Al2InGa3As2Sb4 in C2 by r²SCAN+D3(BJ)-ATM+SOC (remark: doubtful: it includes the strain energy of another functional's geometry) => energy of mixing from In3Ga3As2Sb4 and Al3Ga3As2Sb4 in the C222 structure 7.059 meV/atom